{"formula": "hydroxylated monoclinic HfO2(-111) surface (2.3 terminal OH/nm², 2.3 bridging OH/nm²)", "case": "C atom (bonded to H, O and 2 C; one of 4 alike) of intact adsorbed Ti(OiPr)4, coverage 0.57 per nm²", "xc": "r2SCAN ΔSCF on r2SCAN+rVV10 geometries", "remark": "not checked against measurements", "core-level C 1s binding-energy shift (relative to C bonded to H, O and 2 C in gaseous Ti(OiPr)4) [eV]": -0.55, "initial-state part of the C 1s shift (relative to C bonded to H, O and 2 C in gaseous Ti(OiPr)4) [eV]": 0.46, "final-state (screening) part of the C 1s shift (relative to C bonded to H, O and 2 C in gaseous Ti(OiPr)4) [eV]": -1.01}